(11-20) YbZn2As2 surface (P-3m1, No. 164), 4.1 Å film / HISS / calculated min. direct gap: 2.175 eV
Mg2Zn3S2Te3 (R3m, No. 160) / r²SCAN-L / calculated min. direct gap: 0.959 eV
(11-20) Pb2CdSTe2 surface (P-3m1, No. 164), 8.7 Å film / hybrid DFT (HSE06) / calculated min. direct gap: 1.878 eV
(11-20) InGa3PAs3 surface (R3m, No. 160), 6.1 Å film / HSEsol+SOC / calculated min. direct gap: 1.165 eV